Simulation summary

Compound  Symmetry  Theory  Result
Ti<sub>2</sub>Mn<sub>2</sub>RhIrGe<sub>2</sub>  P-4m2, #115  r2SCAN  Ti-site V<sub>zz</sub> 0.92 ×10²¹ V/m²; asymmetry parameter η of the Ti EFG tensor 0.98; magnitude of the Ti quadrupole coupling constant 5.49 MHz; position of the highest-frequency peak in the titanium NQR spectrum 1.05 MHz; Rh-site V<sub>zz</sub> 0.21 ×10²¹ V/m²; asymmetry parameter η of the Rh EFG tensor 0.00
LaRhAsN  P4/nmm, #129  r2SCAN  As-site V<sub>zz</sub> 9.28 ×10²¹ V/m²; asymmetry parameter η of the As EFG tensor 0.00; magnitude of the As quadrupole coupling constant 69.8 MHz; position of the highest-frequency peak in the arsenic NQR spectrum 34.9 MHz; N-site V<sub>zz</sub> 2.93 ×10²¹ V/m²; asymmetry parameter η of the N EFG tensor 0.00
Sr3Ag2Au3  Cmcm  r2SCAN  Ag-site V<sub>zz</sub> 6.09 ×10²¹ V/m²; asymmetry parameter η of the Ag EFG tensor 0.02
Sc6FeBi2  P-62m  r2SCAN  Fe-site V<sub>zz</sub> 2.47 ×10²¹ V/m²; asymmetry parameter η of the Fe EFG tensor 0.00; Bi-site V<sub>zz</sub> 0.11 ×10²¹ V/m²; asymmetry parameter η of the Bi EFG tensor 0.00; magnitude of the Bi quadrupole coupling constant 1.10 MHz; position of the highest-frequency peak in the bismuth NQR spectrum 0.183 MHz
Ba3Pt3Ga  C2/m  r2SCAN  Ga-site V<sub>zz</sub> 6.82 ×10²¹ V/m²; asymmetry parameter η of the Ga EFG tensor 0.35; magnitude of the Ga quadrupole coupling constant 28.2 MHz; position of the highest-frequency peak in the gallium NQR spectrum 14.4 MHz
K<sub>2</sub>PrZr(PO<sub>4</sub>)<sub>3</sub>  P2<sub>1</sub>3, #198  r2SCAN  Zr-site V<sub>zz</sub> -3.98 ×10²¹ V/m²; asymmetry parameter η of the Zr EFG tensor 0.00; magnitude of the Zr quadrupole coupling constant 17.0 MHz; position of the highest-frequency peak in the zirconium NQR spectrum 5.09 MHz; P-site V<sub>zz</sub> -2.03 ×10²¹ V/m²; asymmetry parameter η of the P EFG tensor 0.78
FeGeOSe  Pca21  r2SCAN  O-site V<sub>zz</sub> -8.20 ×10²¹ V/m²; asymmetry parameter η of the O EFG tensor 0.81; magnitude of the O quadrupole coupling constant 5.07 MHz; position of the highest-frequency peak in the oxygen NQR spectrum 1.39 MHz; Se-site V<sub>zz</sub> 9.51 ×10²¹ V/m²; asymmetry parameter η of the Se EFG tensor 0.25
ScMnCoB<sub>2</sub>  I-4m2, #119  r2SCAN  Sc-site V<sub>zz</sub> -2.71 ×10²¹ V/m²; asymmetry parameter η of the Sc EFG tensor 0.00; magnitude of the Sc quadrupole coupling constant 14.4 MHz; position of the highest-frequency peak in the scandium NQR spectrum 3.09 MHz; Mn-site V<sub>zz</sub> 1.04 ×10²¹ V/m²; asymmetry parameter η of the Mn EFG tensor 0.00
bismuthyl fluoride  R-3m, #166  r2SCAN  Bi-site V<sub>zz</sub> -34.3 ×10²¹ V/m²; asymmetry parameter η of the Bi EFG tensor 0.00; magnitude of the Bi quadrupole coupling constant 350 MHz; position of the highest-frequency peak in the bismuth NQR spectrum 58.3 MHz; O-site V<sub>zz</sub> 1.13 ×10²¹ V/m²; asymmetry parameter η of the O EFG tensor 0.00
LaPdPt<sub>2</sub>  P4/mmm, #123  r2SCAN  La-site V<sub>zz</sub> -4.42 ×10²¹ V/m²; asymmetry parameter η of the La EFG tensor 0.00; magnitude of the La quadrupole coupling constant 22.0 MHz; position of the highest-frequency peak in the lanthanum NQR spectrum 4.72 MHz; Pd-site V<sub>zz</sub> -11.2 ×10²¹ V/m²; asymmetry parameter η of the Pd EFG tensor 0.00
NaP<sub>15</sub>  P-1, #2  r²SCAN+rVV10  Na-site V<sub>zz</sub> 1.00 ×10²¹ V/m²; asymmetry parameter η of the Na EFG tensor 0.82; magnitude of the Na quadrupole coupling constant 2.50 MHz; position of the highest-frequency peak in the sodium NQR spectrum 1.38 MHz
CoFe<sub>3</sub>Sb<sub>2</sub>(PO<sub>4</sub>)<sub>6</sub>  R3, #146  r²SCAN+U  Co-site V<sub>zz</sub> -15.6 ×10²¹ V/m²; asymmetry parameter η of the Co EFG tensor 0.00; magnitude of the Co quadrupole coupling constant 158 MHz; position of the highest-frequency peak in the cobalt NQR spectrum 33.9 MHz